First-principles data

formula  symmetry  system  method  remark  result
aqueous conversion of [Hf(C6H4O2)(OH)4]²⁻ (octahedral, singlet, ligand bound by 2 phenolic O) to [Hf(C6H4O2)(OH)4(H2O)]²⁻ (pentagonal bipyramidal, singlet, ligand bound by 2 phenolic O)  -  balanced by liquid water; ligand, in any protonation state: catecholate  r2SCAN-D4/SMD//B3LYP-D4 with no outer waters  not checked against measurements  standard-state Gibbs free energy change (25 °C) 27.1 kJ/mol
bixbyite In2O3  -  vacancy-assisted diffusion of substitutional Zn on In sites, path: the lowest for long-range travel, charge -4  PBEsol  the pair may not be bound; a rival form or path lies close; not checked against measurements  migration volume (positive if pressure raises the barrier) 2.9 Å³; biaxial strain sensitivity of the activation energy for migration, (001) plane, tension positive, signed minimum over orientations -101 meV/%; biaxial strain sensitivity of the activation energy for migration, (001) plane, tension positive, signed maximum over orientations 102 meV/%; lowest (signed) strain coefficient of the migration energy among orientations, under uniaxial tension along [110] -69 meV/%; largest (most positive) strain coefficient of the migration energy among orientations, under uniaxial tension along [110] 75 meV/%
Si0.5Ge0.5(100)-(2×1) with one H per dimer atom, after taking up 2.4 HF per nm²  -  1.23 nm² surface cell  r2SCAN+rVV10  a rebuilt layer, which a real surface needn't reach; one random arrangement of the alloy; this method missed its lab check on level shifts  slab VBM vs. vacuum -5.49 eV; CBM of the slab vs. vacuum -3.88 eV
gaseous Ir(dmae)  -  name: (2-dimethylaminoethoxo)iridium  ωB97X-D3(BJ)  -  Hirshfeld charge q(Ir) -0.05 e; Hirshfeld charge on the 2-dimethylaminoethoxo ligand 0.05 e
CH3C(O)2CHC(CH2)O* + O* → CH3C(O)2CHC(CH)O* + OH* step on the (10-15) surface of Ru  -  -  rev-vdW-DF2  not checked against measurements  reaction energy at infinite separation of the adsorbed species 0.81 eV
uncovered (111) face of rhodium  -  Co atom (in C2CoNO3; bonded to N and 2 C, and to 3 Rh of the surface) of reacted Co(CO)3(NO) (split into C2CoNO3 (on Rh) and CO (on Rh)), at a coverage of 1.01/nm²  r2SCAN ΔSCF on r2SCAN+rVV10 geometries  its lab check passed, but had no case like this; its calibration, in a metal, may not carry over; other products may be lower; less sure for a transition metal in a compound  Co 2p3/2 BE (vs. E_F, one-point calibration to experiment) 779.05 eV
transition state of the gas-phase reaction Ru(C2H5)Cp(CO)2 + cyclo[OSiH2OSiH2OSiH2] → Ru(OSiH2OSiH2OSiH2CH2CH3)Cp(CO)2  -  singlet path; second reactant: a molecular model of a siloxane ring of three Si; surface modeled: silica  ωB97X-D3(BJ)  -  length of the Ru-C bond being cleaved 3.15 angstrom; Ru-C Mayer bond order (breaking bond) 0.08; length of the Si-O bond being cleaved 1.76 angstrom; Si-O Mayer bond order (breaking bond) 0.74; distance between the Ru and O atoms of the bond being made 2.66 angstrom; MBO(Ru···O) for the bond being formed 0.11
near-interfacial H_i defect in a heterostructure of HfO2/SiO2 on Si0.5Ge0.5(001) epitaxially strained to Si  -  6.7 Å into the Si0.5Ge0.5 from interface 1, the upper (001) face of Si0.5Ge0.5 against SiO2, bonded to 1 Ge + 1 Si at charge +1, bonded to 1 Si at charge -1, Fermi level at the VBM of Si0.5Ge0.5, against H2 molecules  HISS  one site in one model; includes a wider rearrangement of the stack; its depth differs with its charge; not checked against measurements  formation energy, charge state +1 1.10 eV
free-standing HfO2 slab (parent phase: monoclinic P21/c, orientation: (-111), cation layers: 6)  -  2×1 cell, bare, doped with 2 Al for Hf and 1 O vacancy per 87 Å² cell, dopants in the outermost cation layer  LDA on r2SCAN+rVV10 geometries  not checked against measurements  energy of solution with corundum consumed and monoclinic HfO2 released 0.768 eV per Al; ΔE_vac(doped) − ΔE_vac(undoped) with ΔE_vac taken as dopant-side face minus far face -0.42 eV
disordered RuO2 on Ru(0001) with an OH density of 3.8 nm⁻² (ruthenium native-oxide model)  -  MoCl5 adsorbed on a full inhibitor layer of (dimethylamino)trimethylsilane (bound by SiMe3(NMe2) + H* → SiC3H9* + C2H7N; 2.5 per nm²), cell footprint 1.57 nm², gas pressure set to 10 Pa  transition-state theory on rev-vdW-DF2//r2SCAN+rVV10  not checked against measurements; its electronic state is in doubt; one patch of a glass that a learned potential made; with estimated vibrations  log10 of the fractional coverage of physisorbed or chemisorbed intact molecules in equilibrium with the gas at 400 °C, not counting reactions -9.3
clean (110) facet of Mo  -  full inhibitor layer of 1,2,4-triazole (bound by triazole → C2H3N3*), lateral cell area 1.54 nm², 2.6 molecules per square nanometre  r2SCAN+rVV10  -  workfunction 3.49 eV
Cu3/Cu(111)  -  most stable isomer not lying flat on the surface  r2SCAN+rVV10  -  d_min(Cu-Cu) in the cluster 2.31 angstrom; d_min to surface Cu 2.39 angstrom; Bader net charge on the supported cluster (positive = electron-deficient) 0.07 e; μ_spin(cluster), Hirshfeld 0.0 μ_B; energy to detach the cluster from the support with its shape held frozen (positive if bound) 5.12 eV
4H-SiC  -  Fe interstitial, spin magnetic moments of 3 and 2 μB in charge states +1 and 0, respectively, metastable in charge state +1  r2SCAN  -  ΔQ (+1/0) 0.78 amu^½ Å; max. atomic displacement, +1/0 0.06 angstrom
low-density a-InGaZnO4 (ρ = 5.53 g/cm³)  -  Zn atom (neighbours O at 2.04, 2.12, 2.24 and 2.25 Å; H at 1.64 Å; nearest metal Ga at 2.92 Å; 1.64 Å from the defect) at interstitial H (charge -1; as H on metal; nearest metals Zn at 1.6 Å, Ga at 2.0 Å, Zn at 3.0 Å, Zn at 3.1 Å and In at 3.2 Å)  LAK ΔSCF on r2SCAN geometries  not checked against measurements; a learned potential made the glass; usually not the lowest form at this charge; without the cell's charged background, about 0.2 eV higher per unit of positive charge  ΔE_B(Zn 2p) with respect to the pristine-film Zn average 0.13 eV
surface reaction CHCHCHC_ads → C2H2_ads + CHC_ads at the Al/Rh-terminated (110) surface of RhAl  -  -  harmonic transition-state theory on r2SCAN+rVV10//rev-vdW-DF2  the same calculation in rev-vdW-DF2 missed its lab check on barriers; a much lower path may exist  200 °C forward rate constant, log10(k/s⁻¹) -0.4; 300 °C forward rate constant, log10(k/s⁻¹) 1.9; 400 °C forward rate constant, log10(k/s⁻¹) 3.6; log10 k_b (s⁻¹ per site, unit coverages) at 300 °C -1.2
PtO⁺ formation from gas-phase PtOF (e⁻ + PtOF → PtO⁺ + F + 2e⁻)  -  -  PBE0-D3(BJ)//ωB97X-D3(BJ)  not checked against measurements; a ground state's spin is unsure  thermochemical threshold at 0 K 13.69 eV
*SiBrI3 → *SiI3 + *Br on TaSi2(10-12) (Si-terminated)  -  -  RPBE//rev-vdW-DF2  not checked against measurements  reaction energy at infinite separation of the adsorbed species -1.19 eV
gas-phase dissociative ionization e⁻ + Ti(C5Me5) → Ti⁺ + C5Me5 + 2 e⁻  -  -  ωB97M-V//ωB97X-D3(BJ)  not checked against measurements; a ground state's spin is unsure  thermochemical threshold at 0 K 9.74 eV
SiH3CH3 on tetragonal WSi2(112) with Si termination  -  -  r2SCAN+rVV10//rev-vdW-DF2  the same calculation in rev-vdW-DF2 missed its lab check on binding energies  harmonic Gibbs free energy of adsorption at 10 Pa and 200 °C 0.72 eV; harmonic Gibbs free energy of adsorption at 10 Pa and 300 °C 0.92 eV; harmonic Gibbs free energy of adsorption at 10 Pa and 400 °C 1.12 eV
ScAl7N8  Cm  Cl interstitial, alloy with ordered site occupancies, growth conditions best suited to forming the defect, μ_Cl − μ_Cl(elemental) = -2.15 eV  r2SCAN with HSE06 band edges  a lower state may be missing; not converged with the cell's size; the host itself is unstable; the chemical potentials are unsure; an unsure finite-size correction; not checked against measurements  defect formation energy at the valence band maximum (q = +5) 2.62 eV; defect formation energy at the valence band maximum (q = +4) 2.46 eV
gas-phase dissociative ionization e⁻ + Zn(NHMe) → Zn⁺ + NHMe + 2 e⁻  -  -  r2SCAN-D4//ωB97X-D3(BJ)  not checked against measurements  thermochemical threshold at 0 K 10.15 eV
Ni(PF3)4 adsorbed on hydroxylated α-Al2O3(0001), with 15.3 bridging OH per nm²  -  coverage 0.73 per nm², intact  ωB97M-V//r2SCAN+rVV10  not checked against measurements  adsorption energy E_ads (negative = exothermic) -0.76 eV
NaPb3  Pm-3m  r2SCAN structure  r2SCAN+SOC  -  ballistic conductance per unit area across the (001) plane 0.531 ×10¹⁵ S/m²; ballistic conductance per unit area across the (110) plane 0.556 ×10¹⁵ S/m²; ballistic conductance per unit area across the (111) plane 0.544 ×10¹⁵ S/m²
gas-phase reaction In(acnac)3 → In(acnac)2 + acnac  -  acnac: 4-methylamino-3-penten-2-onato  a collision-limit estimate on r2SCAN-D4//PBE0-D3(BJ)  not checked against measurements  common logarithm of an upper bound on the high-pressure-limit rate constant in s⁻¹ at 200 °C -15.8; common logarithm of an upper bound on the high-pressure-limit rate constant in s⁻¹ at 300 °C -9.2; common logarithm of an upper bound on the high-pressure-limit rate constant in s⁻¹ at 400 °C -4.7
monoclinic HfO2  -  Ti interstitial, total magnetic moment 0 μB for q = +4 and 1 μB for q = +3  DD-r2SCAN  the host also self-traps holes; such values missed their lab check  E_em^vert (h⁺ capture, initial q = +3) 1.07 eV; vertical valence-band-to-defect transition energy, initial charge +4 3.89 eV
cation–anion codoped Pca2₁ HfO2 (Ta on 6.25% of cation sites, N on 3.12% of anion sites)  -  zero external stress, single Hf30Ta2O62N2 SQS cell, concerted ferroelectric switching by O migration across the cation layers via Pbcm  r2SCAN+rVV10  this method missed its lab check; real films switch at far lower fields  forward intrinsic coercive field (maximum-slope estimate from the switching path) 17.7 MV/cm; E_c (intrinsic, max. path slope, backward) 17.6 MV/cm
dangling bond on a silicon atom with two Si and one O nearest neighbors, in the vicinity of the SiO2/Si(001) interface  -  1.2 Å into the Si from interface 1, total charge 0, reaction: Si• + NH3 → Si-NH2 + H  HSE06  one path at one site in one model; the released atom ends up bonded, not free; an end point may not be fully relaxed; not checked against measurements  formation energy of the initial state from the neutral dangling bond and gas-phase NH3 0.12 eV
bimolecular gas-phase exchange RuCl4 + BH3 → RuHCl3 + BH2Cl  -  -  ωB97X-D3(BJ)  -  length of the reacting B–H bond in the second reactant 1.20 angstrom; MBO(B–H) for the reacting bond in the second reactant 0.98; Hirshfeld (stockholder) charge of boron in the second reactant 0.18 e
CH3CH(CH3)C(CH3)CH3* → CH3C(CH3)C(CH3)CH3* + H* step on ruthenium/silicon-terminated CsCl-type RuSi(110)  -  -  optB88-vdW//rev-vdW-DF2  not checked against measurements  reaction energy at infinite separation of the adsorbed species 0.17 eV
gaseous MoCl5(NHMe)  -  name: pentachloro(methylamido)molybdenum  binary-encounter-Bethe (BEB) theory on Hartree-Fock orbitals with an ωB97M-V threshold  not checked against measurements; Hartree-Fock's electronic state may differ from DFT's  peak electron-impact total ionization cross section (TICS) 23.7 Å²; electron energy at the ionization cross section maximum 74 eV
gaseous Co(acac)2  -  acac: acetylacetonate  PBE0-D3(BJ)  -  r(Co–O) between the central atom and the ligand 1.932 angstrom; central-atom Co partial charge, IAO scheme 1.36 e; partial atomic charge of the central Co by Bader partitioning 1.41 e
the aqueous equilibrium [MoO3(OH)]⁻ + C2H5NO2 ⇌ [MoO3(C2H4NO2)]⁻ + H2O  -  ligand, in any protonation state: acetohydroxamate  ωB97M-V/SMD//B3LYP-D4 with 12 explicit outer waters  not checked against measurements, and ωB97M-V/SMD's mean absolute error on binding constants is 1.8 log units  decimal logarithm of the equilibrium constant K at 25 °C 3.2; standard-state reaction Gibbs free energy (25 °C) -18.3 kJ/mol